Computed values

gaseous AuF3, name: gold trifluoride by ωB97M-V//ωB97X-D3(BJ) (remark: not checked against measurements) -> VIE 12.91 eV, adiabatic ionisation potential (AIP) 12.72 eV, vertical first electron affinity 4.01 eV, EA_ad 4.49 eV, vertical detachment energy (VDE) of the anion 5.07 eV
amorphous mixed oxide of indium, gallium and zinc in the atomic proportions 1:1:2, O atom (bonded to 2 In, 1 Ga and 1 Zn; 2.79 Å from the defect) at an O vacancy (charge 0; the missing O was bonded to 1 In, 1 Ga and 2 Zn; nearest metals Zn at 1.6 Å, In at 1.9 Å, Zn at 2.3 Å, Ga at 2.5 Å and Zn at 3.2 Å) by r2SCAN (remark: not checked against measurements; a learned potential made the glass; it may ionize in a larger cell; includes a lasting rearrangement of the glass; with the core hole its sign may differ) -> O 1s binding energy shift in the initial-state approximation, relative to the O mean in the pristine film -0.37 eV, initial-state ΔBE(O 1s) vs. the same atom without the defect -0.04 eV
wurtzite GaN (P63mc), Ge on Ga's site, charge +1, no free-carrier scattering, 1e20 defects/cm³, averaged over directions by r2SCAN + T-matrix and Boltzmann transport (remark: this method missed its lab check on dopants that give free carriers; the defect's scattering is probably a little low) -> lattice thermal conductivity κL at 300 K including only the force-constant perturbation of the defect 209 W m-1 K-1
rhodium cluster (n = 5) on a bare TiN(111) substrate with an titanium-terminated surface, putative global minimum, unreacted with the surface by PBEsol (remark: the same calculation in r2SCAN+rVV10 missed its lab check; includes a change of the slab's own moment; a larger cell may hold a lower, longer shape; the slab's magnetism may be an artefact) -> energy gain per atom on clustering of isolated adatoms (positive if clustering is favourable) 0.11 eV, reaction energy for cluster(N) → cluster(N−1) + isolated adatom, all adsorbed 0.11 eV, excess energy per atom relative to the bulk metal -0.52 eV, binding energy per atom relative to free atoms (positive = bound) 7.19 eV, dissociation energy into adsorbed 3-atom and 2-atom clusters 0.14 eV
amorphous gallium zinc oxide with an atomic Ga:Zn ratio of 5:1, O atom (bonded to 3 Ga at 1.80 to 2.09 Å), defect-free, melt-quenched sample 2 by r2SCAN with semicore states (remark: such values missed their lab check; a learned potential made the glass) -> ¹⁷O quadrupole coupling constant (C_Q) 6.05 MHz
reaction [Cu(H2O)6]²⁺ + C2H2N3⁻ ⇌ [Cu(C2H2N3)(H2O)4]⁺ + 2 H2O in aqueous solution, ligand, in any protonation state: 1,2,3-triazole by ωB97M-V/SMD//B3LYP-D4 with no outer waters (remark: this method missed its lab check; the method's mean absolute error on like measurements is 8.1 log units) -> log₁₀ K_bind (25 °C) 13.5, standard reaction Gibbs energy at 25 °C -77.1 kJ/mol
alpha-Ga2O3 (R-3c, rhombohedral), Cr in an interstitial position (Cr_i) by G0W0@r2SCAN + r2SCAN relaxation energies (remark: a lower state may be missing; less sure for a partly filled d or f shell; a charge may not be stable; an unsure finite-size correction; the carriers may be the host's own; the host's gap may be too narrow; not converged with the cell's size; not checked against measurements) -> E(+5/+6) - E_VBM 0.29 eV
the aqueous cleavage of the Si-N bond of Si(NH2)F2-NH2 (a cluster model of silicon nitride) by F⁻, 3 further explicit waters, etchant at 1 mol/L, associative path by r2SCAN-D4/SMD//B3LYP-D4 (remark: this method missed its lab check; the change with temperature is unreliable; ωB97M-V's Si-N barriers are far below those from measured etch rates) -> log10(k_Eyring/s⁻¹) per bond at 80 °C with 1 mol/L etchant 5.4
W (110), bare, MoCl5 adsorbed on a full inhibitor layer of ethanethiol (bound by EtSH → C2H5S* + ½ H2; 6.1 per nm²), less one molecule per cell,, A = 1.48 nm² per cell by r2SCAN+rVV10 (remark: the inhibitors move aside, over an unknown barrier) -> d_min(Mo_molecule–W_surface) 2.68 Å, d_min(Cl_molecule–W_surface) 2.44 Å, h(Mo) of the precursor above the uppermost heavy atom of the unperturbed layer -2.4 Å, Bader charge of the adsorbate -1.94 e
(0001) face of ruthenium with 25% of its hcp hollows filled by oxygen in a 2×2 superstructure, Cl atom (in Cl2Ge; bonded to Ge, and to Ru of the surface) of reacted GeCl4 (split into Cl2Ge (on O and Ru) and 2 × Cl (on Ru)), θ = 0.99 nm⁻² by r2SCAN ΔSCF on r2SCAN+rVV10 geometries (remark: its lab check passed, but had no case like this; other products may be lower) -> binding energy Eb of the chlorine 2p3/2 level with respect to the Fermi energy after calibration to one experimental line 198.17 eV
amorphous InGaZnO4, O atom (bonded to 1 Ga and 2 Zn; 3.21 Å from the defect) at interstitial H (charge -1; as a hydroxyl; nearest metals Zn at 2.3 Å, Zn at 2.5 Å, Zn at 2.6 Å, In at 2.7 Å and Ga at 3.3 Å) by LAK on r2SCAN geometries (remark: such values missed their lab check; a learned potential made the glass; it may ionize in a larger cell; metals trap two of the electrons, and in HSE06 such forms are almost never as stable as charge +1) -> ¹⁷O quadrupole coupling constant (C_Q) 4.26 MHz
the aqueous cleavage of the Si-O bond of Si(CH3)(OH)2-OSiH3 (a cluster model of a low-k organosilicate) by HCl, 3 further explicit waters, etchant at 1 mol/L, its parts already together, associative path by ωB97M-V/C-PCM//B3LYP-D4 (remark: this method missed its lab check; in ωB97M-V/SMD it lies below a neighboring minimum, so is no barrier from that side) -> ΔG(isolated reactants → transition state 2) for cleavage of the Si–O bond at 25 °C 80.1 kJ/mol
CNH* → NH* + C* on the Si/Ti-terminated C54-TiSi2(131) surface (a < b < c) by harmonic transition-state theory on optB88-vdW//rev-vdW-DF2 (remark: the same calculation in rev-vdW-DF2 missed its lab check on barriers; the surface itself rearranges) -> lg(k_rev/s⁻¹) at 300 °C, site-normalised, unit coverages -4.4
the gas-phase dissociation InCpMe⁻ (rearranged) → InCp⁻ (rearranged) + CH3 by ωB97M-V//ωB97X-D3(BJ) (remark: not checked against measurements) -> 0 K dissociation energy 2.27 eV
monoclinic HfO2 (P21/c, monoclinic), Au in an interstitial position (Au_i), charge +2, spin 1/2, about Ci symmetry, nucleus: Hf with 7 O at 2.02 to 2.26 Å and 1 Au at 2.61 Å, 2.61 Å from the atom with the most spin, mean of 2 alike by r2SCAN on HSE06 geometries (remark: hardly checked against measurements for such a metal; this charge is never the stable one; the isotropic part lacks core polarization) -> ¹⁷⁷Hf isotropic hyperfine parameter a_iso -7.84 MHz, axial part (A∥ − A_iso)/2 of the ¹⁷⁷Hf hyperfine tensor -0.48 MHz
V_O with added H near the a-HfO2/a-In2O3 interface, at a depth of 1.3 Å in amorphous In2O3 from interface 1 by HSE06 (remark: one site in one model; shallow levels aren't counted; the passivant doesn't stay bonded at the defect; its depth differs with its charge) -> q for E_VBM ≤ EF ≤ E_CBM in a-In2O3 3 e
bixbyite In2O3 (Ia-3), vanadium (V, which isn't a vacancy) on In's site, on the In site with 6 O neighbours at a mean 2.19 Å, net spin 1 μB at charge +1 and 2 μB at charge 0 by DD-r2SCAN (remark: such values missed their lab check) -> relaxation energy in charge state +1, from the equilibrium geometry of charge state 0 1.11 eV, Huang–Rhys factor on the q = +1 potential energy surface, starting from the q = 0 structure 21, effective phonon energy ħΩ in charge state +1, along the +1/0 configuration coordinate 51 meV, relaxation energy in charge state 0, from the equilibrium geometry of charge state +1 1.27 eV, Huang–Rhys factor on the q = 0 potential energy surface, starting from the q = +1 structure 26, effective phonon energy ħΩ in charge state 0, along the +1/0 configuration coordinate 46 meV
the gas-phase reaction CH2CHNH2 → CH2CH + NH2 by r2SCAN-D4//PBE0-D3(BJ) (remark: not checked against measurements) -> reaction enthalpy at 298 K 405.4 kJ/mol
gas-phase reaction Al(C2H5)2(CH3) → Al(C2H5)(CH3) + C2H5 by r2SCAN+rVV10//PBE0-D3(BJ) (remark: not checked against measurements) -> reaction enthalpy at 298 K 291.5 kJ/mol
12.5 cat.% Gd + 6.25 cat.% Ti co-doped tetragonal ZrO2 (P42/nmc) with compensating O vacancies on 3.12% of O sites, cell and ions relaxed to zero stress, single Zr26Gd4Ti2O62 SQS cell by LDA (remark: not checked against measurements) -> shortest lattice parameter of the pseudocubic cell 5.053 Å, bpc (apc ≤ bpc ≤ cpc) 5.083 Å, maximum pseudocubic lattice parameter 5.088 Å
B1 MgO, Sb atom occupying a Mg lattice site (SbMg), atoms exchanged with reservoirs of the pure elements by r2SCAN with HSE06 band edges (remark: not checked against measurements) -> formation energy with the Fermi level at midgap 7.03 eV, most stable charge state with the Fermi level at midgap 1 e
amorphous mixed oxide of indium, gallium and zinc in the atomic proportions 1:1:4, O atom (bonded to 1 In, 1 Ga and 2 Zn; 3.99 Å from the defect) at interstitial H (charge -1; as a hydroxyl; nearest metals Ga at 2.5 Å, In at 2.5 Å, In at 2.6 Å, In at 2.7 Å and Zn at 2.8 Å) by r2SCAN (remark: such values missed their lab check; a learned potential made the glass; it may ionize in a larger cell; metals trap two of the electrons, and in HSE06 such forms are almost never as stable as charge +1; includes a lasting rearrangement of the glass) -> ¹⁷O quadrupole coupling constant (C_Q) 1.98 MHz, asymmetry parameter of the nuclear quadrupole interaction 0.44
HCO adsorbed on Mo(110) precovered with 1.7 (CH3)3CN per nm², 1.75 nm² cell by rev-vdW-DF2 (remark: this method missed its lab check on clean surfaces) -> energy of formation from CH4(g), H2O(g) and H2(g) 0.11 eV
adsorbed SiF2 on the Si-terminated (011) facet of IrSi (axes chosen so that b < a < c) by rev-vdW-DF2 (remark: this method missed its lab check) -> chemisorption or physisorption energy (negative if bound) -2.83 eV, energy of formation from HF(g), SiH4(g) and H2(g) -3.92 eV
surface dissociation step AlCl3F* + * → AlCl2F* + Cl* on Al/Ir-terminated IrAl(110) by rev-vdW-DF2 (remark: this method missed its lab check) -> transition-state energy relative to the adsorbed reactant 0.46 eV
gaseous SiH2Me2, name: dimethylsilane by CCSD(T)//ωB97X-D3(BJ) (remark: not checked against measurements) -> VIE 11.23 eV, adiabatic ionisation potential (AIP) 10.06 eV
Ge (Fd-3m, cubic), Hf replacing Ge at the coherent twin interface with (111) twin plane, q = 0, with respect to the same defect in the bulk by PBEsol on rescaled r2SCAN geometries (VASP) (remark: not checked against measurements) -> site energy ΔE in a hexagonal (ABA) stacking environment, 1.2 Å from the central plane of the planar defect -0.153 eV, site energy ΔE in a cubic (ABC) stacking environment, 2.1 Å from the central plane of the planar defect -0.084 eV
Al (Fm-3m, cubic), free-standing [100] nanowire (d = 1.51 nm), 45 atoms per unit cell by r2SCAN -> average relaxation-induced bond strain with respect to the ideal as-cut geometry -0.7 %, maximum transverse internuclear separation d_max in the wire 14.0 Å
substrate-free ZrO2 film 6 cation layers thick, cut parallel to the (010) plane of the monoclinic P21/c crystal, with 3 adsorbed H2O per face in a 27 Å² surface unit cell by one-shot HSE06 on r2SCAN+rVV10 orbitals and geometries (remark: not checked against measurements; some molecules are loosely bound and turn easily; sensitive to the arrangement of H) -> IP − IP_bare (each from the bulk valence band edge and averaged over both faces) -2.31 eV
gas-phase reaction GaF3(OH2) → GaF3 + H2O by a collision-limit estimate on PBE0-D3(BJ) (remark: not checked against measurements) -> upper bound on log10(k∞/s⁻¹) at 200 °C 5.5, upper bound on log10(k∞/s⁻¹) at 300 °C 7.4, upper bound on log10(k∞/s⁻¹) at 400 °C 8.7
amorphous In-Zn oxide (In:Zn = 1:2), O atom (neighbours Zn at 1.88 Å (which has 3 O), In at 2.16 Å (5 O), In at 2.23 Å (6 O), In at 2.51 Å (6 O); 2.62 Å from the defect) at an O vacancy (charge +2; the missing O was bonded to 2 In and 2 Zn; nearest metals In at 2.2 Å, Zn at 2.3 Å, Zn at 2.4 Å, In at 2.6 Å and Zn at 3.4 Å) by r2SCAN (remark: not checked against measurements; a learned potential made the glass; includes a lasting rearrangement of the glass; without the cell's charged background, about 0.2 eV higher per unit of positive charge; with the core hole its sign may differ) -> O 1s binding energy shift in the initial-state approximation, relative to the O mean in the pristine film 0.43 eV, initial-state ΔBE(O 1s) vs. the same atom without the defect 0.96 eV
amorphous Al2O3 with 7.2 OH per nm², reaction ZnEt2 → ZnEt* + Et* (ZnEt2 = diethylzinc), 1.11 nm² cell by ωB97M-V//r2SCAN+rVV10 (remark: not checked against measurements; one patch of a glass that a learned potential made; other bonds change too; the product is barely a minimum; the slab has a lower form) -> reaction energy with the products still adsorbed, referenced to the separated reactants 0.12 eV